Calculated properties

[DFT (r2SCAN)] TaAuO₄ (space group P2/c, no. 13): bulk modulus = 154 GPa
[DFT (r2SCAN)] ULa₂O₆ (space group Cc, no. 9): bulk modulus = 82 GPa
[DFT (r2SCAN)] Fe₃W₂Si (space group P6₃/mmc, no. 194): bulk modulus = 237 GPa
[r²SCAN+rVV10] KCuTe (space group P63/mmc): bulk modulus = 35 GPa
[DFT (r2SCAN)] MoTeO₆ (space group P2₁/c, no. 14): bulk modulus = 80 GPa
[DFT (r2SCAN)] Ti₃Ba₆Te₂O₁₈ (space group R3̄m, no. 166): bulk modulus = 132 GPa
[DFT (r2SCAN)] Ni₁₃Ca₂Sr₂ (space group R3̄m, no. 166): bulk modulus = 53 GPa
[r²SCAN+U] Ba₄Mn₄MoO₂₈P₇ (space group P1, no. 1): bulk modulus = 53 GPa
[DFT (r2SCAN)] Al₄ZnNb₁₀ (space group I4/m, no. 87): bulk modulus = 157 GPa
[DFT (r2SCAN)] Nb₄ZrSi₂Sb (space group I4/mcm, no. 140): bulk modulus = 175 GPa
[DFT (r2SCAN)] Sn4Os3O14 (space group Pmn21): bulk modulus = 238 GPa
[DFT (r2SCAN)] Mo₆MgSe₈ (space group P1̄, no. 2): bulk modulus = 56 GPa
[DFT (r2SCAN)] Hf₂LaN₃ (space group P6₃/mmc, no. 194): bulk modulus = 199 GPa
[r²SCAN+rVV10] LaSb2Se (space group P4/nmm): bulk modulus = 65 GPa
[DFT (r2SCAN)] Ba2AgTaO5 (space group Cmcm): bulk modulus = 102 GPa
[r²SCAN+rVV10] Pt₂Li (space group P3̄m1, no. 164): bulk modulus = 166 GPa